DFT results

Ti6Sr2O11N2 (Cm) by r2SCAN shifted to the HSE06 gap => onset of direct absorption at 1 per μm 3.57 eV, calculated onset above band gap 0.46 eV, onset of direct absorption at 10 per μm 3.83 eV, direct absorption at 589 nm 0.00 per μm, efficiency of an ideal solar cell 0.5 μm thick by direct absorption 0.9 %
LiK2SbS4 (I-42m) by r2SCAN+rVV10 shifted to the HSE06 gap => onset of direct absorption at 1 per μm 3.64 eV, calculated onset above band gap 0.14 eV, onset of direct absorption at 10 per μm 3.82 eV, direct absorption at 589 nm 0.00 per μm, efficiency of an ideal solar cell 0.5 μm thick by direct absorption 0.8 %
PbBiIO6 (P312) by r2SCAN shifted to the HSE06 gap with spin–orbit coupling => onset of direct absorption at 1 per μm 2.99 eV, calculated onset above band gap 0.31 eV, onset of direct absorption at 10 per μm 3.46 eV, direct absorption at 589 nm 0.00 per μm, efficiency of an ideal solar cell 0.5 μm thick by direct absorption 4.5 %
lithium cadmium iron chloride Li2CdFeCl6 (P1) by r2SCAN+U shifted to the HSE06 gap => onset of direct absorption at 1 per μm 4.66 eV, calculated onset above band gap 0.87 eV, onset of direct absorption at 10 per μm 5.18 eV, direct absorption at 589 nm 0.00 per μm, efficiency of an ideal solar cell 0.5 μm thick by direct absorption 0.0 %
sodium neptunium fluoride NaNpF4 (I4_1/amd) by r2SCAN shifted to the HSE06 gap => onset of direct absorption at 1 per μm 4.05 eV, calculated onset above band gap 0.58 eV, onset of direct absorption at 10 per μm 4.42 eV, direct absorption at 589 nm 0.00 per μm, efficiency of an ideal solar cell 0.5 μm thick by direct absorption 0.3 %
calcium cadmium oxide Ca9CdO10 (C2/m) by r2SCAN shifted to the HSE06 gap => onset of direct absorption at 1 per μm 5.16 eV, calculated onset above band gap 0.07 eV, onset of direct absorption at 10 per μm 5.76 eV, direct absorption at 589 nm 0.00 per μm, efficiency of an ideal solar cell 0.5 μm thick by direct absorption 0.0 %
iron tantalum fluoride FeTa2F12 (P-1) by r2SCAN+U+rVV10 shifted to the HSE06 gap => onset of direct absorption at 1 per μm 3.86 eV, calculated onset above band gap 0.10 eV, onset of direct absorption at 10 per μm 6.19 eV, direct absorption at 589 nm 0.00 per μm, efficiency of an ideal solar cell 0.5 μm thick by direct absorption 0.1 %
C6H5FN2O2 (P2_1/c) by r2SCAN+rVV10 shifted to the HSE06 gap => onset of direct absorption at 1 per μm 3.59 eV, calculated onset above band gap 0.06 eV, onset of direct absorption at 10 per μm 3.80 eV, direct absorption at 589 nm 0.00 per μm, efficiency of an ideal solar cell 0.5 μm thick by direct absorption 0.9 %
CoCsHP3O10 (C2) by r2SCAN+U shifted to the HSE06 gap => onset of direct absorption at 1 per μm 2.98 eV, calculated onset above band gap 0.02 eV, onset of direct absorption at 10 per μm 3.32 eV, direct absorption at 589 nm 0.00 per μm, efficiency of an ideal solar cell 0.5 μm thick by direct absorption 4.7 %
AcOI (P4/nmm) by r2SCAN shifted to the HSE06 gap with spin–orbit coupling => onset of direct absorption at 1 per μm 5.04 eV, calculated onset above band gap 0.57 eV, onset of direct absorption at 10 per μm 5.53 eV, direct absorption at 589 nm 0.00 per μm, efficiency of an ideal solar cell 0.5 μm thick by direct absorption 0.0 %
Rb2K2Sb2O5 (Cm) by r2SCAN shifted to the HSE06 gap => onset of direct absorption at 1 per μm 4.24 eV, calculated onset above band gap 0.10 eV, onset of direct absorption at 10 per μm 4.31 eV, direct absorption at 589 nm 0.00 per μm, efficiency of an ideal solar cell 0.5 μm thick by direct absorption 0.0 %
K4YAc3O8 (R-3m) by r2SCAN shifted to the HSE06 gap with spin–orbit coupling => onset of direct absorption at 1 per μm 4.71 eV, calculated onset above band gap 0.55 eV, onset of direct absorption at 10 per μm 5.41 eV, direct absorption at 589 nm 0.00 per μm, efficiency of an ideal solar cell 0.5 μm thick by direct absorption 0.0 %
rubidium indium gallium bromide RbInGa2Br8 (P-3) by r2SCAN+rVV10 shifted to the HSE06 gap => onset of direct absorption at 1 per μm 3.63 eV, calculated onset above band gap 0.03 eV, onset of direct absorption at 10 per μm 4.00 eV, direct absorption at 589 nm 0.00 per μm, efficiency of an ideal solar cell 0.5 μm thick by direct absorption 0.7 %
gadolinium zirconium oxide Gd2Zr2O7 (C2/m) by r2SCAN shifted to the HSE06 gap => onset of direct absorption at 1 per μm 6.21 eV, calculated onset above band gap 0.43 eV, onset of direct absorption at 10 per μm 6.44 eV, direct absorption at 589 nm 0.00 per μm, efficiency of an ideal solar cell 0.5 μm thick by direct absorption 0.0 %
barium calcium gallium oxide BaCaGa4O8 (Imm2) by r2SCAN shifted to the HSE06 gap => onset of direct absorption at 1 per μm 4.98 eV, calculated onset above band gap 0.05 eV, onset of direct absorption at 10 per μm 5.52 eV, direct absorption at 589 nm 0.00 per μm, efficiency of an ideal solar cell 0.5 μm thick by direct absorption 0.0 %
SnS2 (Ibam) by r2SCAN+rVV10 shifted to the HSE06 gap => onset of direct absorption at 1 per μm 3.11 eV, calculated onset above band gap 0.08 eV, onset of direct absorption at 10 per μm 3.55 eV, direct absorption at 589 nm 0.00 per μm, efficiency of an ideal solar cell 0.5 μm thick by direct absorption 3.5 %